Calculations on Mg5CdSSe2Te3 [Cm] with PET-OMAD-S (machine-learned potential) yield a bulk modulus of 41 GPa.
With DFT (PBE), we obtain for TaVN2 [P-6m2] a bulk modulus of 324 GPa.
With SevenNet-0 (machine-learned potential), we obtain for YNbO4 [P2/c] a bulk modulus of 134 GPa.
With SevenNet-0 (machine-learned potential), we obtain for InAlGaN3 [Cc] a bulk modulus of 167 GPa.
Calculations on InSc3Al2N6 [Cm] with PET-OMat-S+D3(BJ) (machine-learned potential) yield a bulk modulus of 149 GPa.
With DFT (PBE), we obtain for Lu2SeS [P4/mmm] a bulk modulus of 92 GPa.
Calculations on chalcopyrite cadmium silicon arsenide [I-42d] with DFT (LDA) yield a bulk modulus of 71 GPa.
With MACE-MPA-0 (machine-learned potential), we obtain for Nb2CO [R-3m] a bulk modulus of 194 GPa.
Calculations on Ga2Al3As2Sb3 [Cm] with DFT (PBE) yield a bulk modulus of 53 GPa.
Calculations on In2Ga2PSb3 [R3m] with PET-OMat-S (machine-learned potential) yield a bulk modulus of 44 GPa.
Calculations on Y2Sc3AlN6 [Pmmm] with PET-OMat-S (machine-learned potential) yield a bulk modulus of 178 GPa.
Calculations on HfZrS4 [P-1] with PET-OMat-S+D3(BJ) (machine-learned potential) yield a bulk modulus of 42 GPa.